Computed values

We ran optB86b-vdW on a neutral Ba vacancy defect (next to 12 Ag and 6 Au) in orthorhombic Ba2Au5Ag5 (Pmmm, orthorhombic) (24-atom cell, from the pure elements) (remark: doubtful: it includes the strain energy of another functional's geometry) and found that its defect formation enthalpy ΔHf is 3.4 eV.

We ran PET-OMat-S (machine-learned potential) on a neutral Al vacancy (next to 6 Al, 3 Cr and 3 Ti) in Ti3CrAl2C2 (P3m1) (32-atom cell, from the pure elements) and found that its defect formation enthalpy ΔHf is 2.6 eV.

We ran r2SCAN-L on a neutral Sc vacancy (8-fold site) in MgSc4PtCu2 (R-3m) (32-atom cell, from the pure elements) (remark: doubtful: it includes the strain energy of another functional's geometry) and found that its defect formation enthalpy ΔHf is 1.6 eV.

We ran PET-MAD-S 1.6 (machine-learned potential) on a neutral Sr vacancy defect in orthorhombic Sr2Au (Pnnm, orthorhombic) (24-atom cell, Au-rich) and found that its defect formation enthalpy ΔHf is 1.1 eV.

We ran DFT (r2SCAN) on a neutral Ga vacancy (next to 4 P) in In2Ga2P3As (Amm2) (32-atom cell, from the pure elements) and found that its defect formation enthalpy ΔHf is 4.7 eV.

We ran hybrid DFT (HSE06) on a neutral Ti-on-Ta antisite in Ti6TaAlC4 (P-6m2) (48-atom cell, from the pure elements) (remark: doubtful: it includes the strain energy of another functional's geometry) and found that its defect formation enthalpy ΔHf is -0.1 eV.

We ran MACE-MPA-0 (machine-learned potential) on a neutral O interstitial defect in monoclinic Ga7P3AsSb3 (Cm, monoclinic) (42-atom cell, from the pure elements) and found that its defect formation enthalpy ΔHf is -2.1 eV.

When a neutral Mg vacancy defect (site 2 of 2) in rhombohedral Mg2ScSbO6 (R3, rhombohedral) (40-atom cell, from the pure elements) is calculated with optB88-vdW (remark: doubtful: it includes the strain energy of another functional's geometry), the defect formation enthalpy ΔHf is 9.4 eV.

When a neutral Sn vacancy defect in tetragonal Zr2Sn (I4/mcm, tetragonal) (24-atom cell, Zr-rich) is calculated with PET-MAD-S 1.6 (machine-learned potential), the defect formation enthalpy ΔHf is 1.2 eV.

We ran MACE-MPA-0 (machine-learned potential) on a neutral Zn vacancy defect in tetragonal SrPd2ZnGa (I-4m2, tetragonal) (25-atom cell, from the pure elements) and found that its defect formation enthalpy ΔHf is 1.0 eV.

We ran DFT (r2SCAN) on a neutral Mg-on-Zn antisite in MgPd2Zn (I4/mmm) (32-atom cell, from the pure elements) and found that its defect formation enthalpy ΔHf is -0.2 eV.

We ran revTPSS on a neutral P vacancy defect (next to 4 B) in orthorhombic Al2B4N3P3 (C222, orthorhombic) (48-atom cell, from the pure elements) (remark: doubtful: it includes the strain energy of another functional's geometry) and found that its defect formation enthalpy ΔHf is 2.4 eV.